Simulation summary

AlClF2 on Al-terminated NiAl(100); RPBE//rev-vdW-DF2 (remark: the same calculation in rev-vdW-DF2 missed its lab check on binding energies); harmonic free energy of adsorption at 10 Pa (200 °C) -0.73 eV; harmonic free energy of adsorption at 10 Pa (300 °C) -0.47 eV; harmonic free energy of adsorption at 10 Pa (400 °C) -0.21 eV